Calculated properties

Crystal; Space group; Case; Method; Result
GeSi6C6Sn; Cm; neutral Si vacancy (site 3 of 6), 42-atom cell; GFN1-xTB (tight binding); density of states within about 0.4 eV of the Fermi energy 0.212 states/eV per atom
BaSrCoMnO5; Pmmm; -; WC; "density of states within about 0.4 eV of the Fermi energy 0.483 states/eV per atom; electron spin polarization in an energy window around EF -59.27 %; largest local spin magnetic moment μ_spin 3.002 μB; excess enthalpy over a mechanical mixture of P4/mmm Sr2CoMnO5 and P4/mmm Ba2CoMnO5 5.965 meV per atom"
MoP; Amm2; neutral Mo interstitial, under +2% of biaxial strain in the (10-10) plane, 32-atom cell; DFT (LDA); density of states within about 0.4 eV of the Fermi energy 0.484 states/eV per atom
orthorhombic palladium monogermanide; -; (010) face, 5.4 Å film; DFT (PBEsol); density of states within about 0.4 eV of the Fermi energy 0.449 states/eV per atom
CaHgGeSb2; P-6m2; -; DFT (r2SCAN); density of states within about 0.4 eV of the Fermi energy 0.503 states/eV per atom
cubic MoMn2Si; #225; neutral point defect Mn_Si, 32-atom cell; rev-vdW-DF2; "density of states within about 0.4 eV of the Fermi energy 0.574 states/eV per atom; electron spin polarization in an energy window around EF 8.97 %; total spin moment ms of the cell 1.191 μB; largest local spin magnetic moment μ_spin 1.351 μB"
rhombohedral WTi4C5; #166; -; DFT (PBEsol); density of states within about 0.4 eV of the Fermi energy 0.254 states/eV per atom
rhombohedral OsPt4; #166; neutral point defect V_Os, 35-atom cell; DFT (r2SCAN); density of states within about 0.4 eV of the Fermi energy 1.082 states/eV per atom